First-principles data

| crystal | functional | result |
|---|---|---|
| Pd in place of one Mo atom 3.0 Å below the Mo(100) surface | rev-vdW-DF2 | Δz of Pd from the topmost clean-surface atoms (positive outward) -3.05 Å; Pd offset from the lattice site 0.03 Å; shortest d(Pd–Mo) 2.74 Å; QTAIM charge of Pd -0.77 e; maximum displacement of the host atoms 0.21 Å |
| Co/Si-terminated CoSi(100) with one Co atom 4.3 Å below the surface replaced by Pd | rev-vdW-DF2 | Δz of Pd from the topmost clean-surface atoms (positive outward) -4.32 Å; Pd offset from the lattice site 0.02 Å; shortest d(Pd–Si) 2.42 Å; shortest d(Pd–Co) 2.72 Å; QTAIM charge of Pd -0.87 e; maximum displacement of the host atoms 0.13 Å |
| Pd_Mo in Mo3Si(110) (Si-terminated, site depth 2.4 Å) | rev-vdW-DF2 | Δz of Pd from the topmost clean-surface atoms (positive outward) -2.40 Å; Pd offset from the lattice site 0.07 Å; shortest d(Pd–Si) 2.43 Å; shortest d(Pd–Mo) 2.58 Å; QTAIM charge of Pd -0.71 e; maximum displacement of the host atoms 0.24 Å |